Compound; Symmetry; Case; Functional; Remark; Result
Ni2Sr; P-3m1; -; r²SCAN+rVV10; -; theoretical Eg 0.00 eV
Tl2Ti5O11; C2/m; -; r²SCAN+U+rVV10; -; ΔHf -2.87 eV atom⁻¹
Hf3AlC2; C2/m; -; r2SCAN; -; volume 14.7 Å³/atom
Ca2Si3O8; P21/c; -; HSE06; -; volume 13.5 Å³/atom
CaPt2In7; I4/mmm; -; r2SCAN; -; bulk modulus B 72 GPa
ordered Zr2W1.5Mo1.5Re; P-6m2; -; r2SCAN; -; ΔHf -0.21 eV atom⁻¹
Rb2Te; P-3m1; -; r²SCAN+rVV10; -; volume 43.5 Å³/atom
ZnCuLiGeS4; I-4; -; r2SCAN; -; theoretical Eg 1.97 eV
ordered In0.25Ga0.5Al0.25Te; P3m1; -; the study of doping limits (r²SCAN+rVV10, against HSE06's band edges); -; p-type doping limit above the VBM -0.31 eV
Mn3MgLi2O8; P4332; -; HSE06; -; theoretical Eg 3.89 eV
Tl15Sr16AuBr32Cl16; P2; -; r2SCAN; -; net spin moment 0.00 μ_B/atom
GdO; P3m1; -; r²SCAN+rVV10; -; "shear modulus 39 GPa; tensile modulus 104 GPa"
RhCoBeO4; P4122; -; r2SCAN; -; volume 8.8 Å³/atom
W12Y11SbO48; Cm; -; r²SCAN+U; the magnetic order is undecided; net spin moment 0.17 μ_B/atom
BiCa4O6; R3; -; r²SCAN+rVV10; -; "density 4.82 g/cm3; E_compound − E_competing phases 182 meV atom⁻¹; cohesive energy (E_coh) 5.15 eV atom⁻¹"
KB4C2N3; Cmcm; neutral vacancy on the N sublattice (VN); r2SCAN; -; vacancy-induced Δμ_tot 1 μB
BaSr2Be2O3TeSe; R3; -; HSE06; -; theoretical Eg 3.20 eV
Hf2Te11; C2/m; -; r²SCAN+D4; -; "shear modulus 10 GPa; tensile modulus 25 GPa"
Ti9S10; Cm; -; r2SCAN; -; ΔHf -1.60 eV atom⁻¹
Ta2LiS6; P-31m; (11-21) face; r²SCAN+D4; -; surface energy σ 0.28 J/m^2
Al4Ra; I4/mmm; -; r²SCAN, from the Fermi surface; -; direction-averaged plasma frequency 3.56 eV
Zr2Ti3Si4; P41212; -; r2SCAN; -; average formation energy E_f for a vacancy set 2.79 eV
Ti2BO; R-3m; (01-18) surface; r2SCAN; -; work function 3.37 eV
Ga3CuIr; P3m1; (11-20) face; r2SCAN; -; surface energy σ 1.20 J/m^2
NdCsTe2; Fd-3m; -; HSE06; 4f levels left out; "theoretical direct band gap 1.66 eV; theoretical electronic band gap Eg with SOC included 1.41 eV"
YLi2ON; P3m1; -; r2SCAN; -; volume 11.1 Å³/atom
AuV3C2; P2/m; -; r2SCAN; -; ΔHf -0.49 eV atom⁻¹
MgRhSi; Pnma; -; HSE06; -; theoretical Eg 0.00 eV
W12Y5NaO32; P2/m; (001) face; r2SCAN; -; surface energy σ 0.87 J/m^2
PtNi2; P2/m; -; r2SCAN; -; volume 12.5 Å³/atom
MoTa8TiCu8Ag22Te36Se4; P-4; -; r²SCAN+rVV10; -; ΔHf -0.25 eV atom⁻¹
Ga2CuTh2Si3; P3m1; (0001) face; r2SCAN; -; surface energy σ 0.60 J/m^2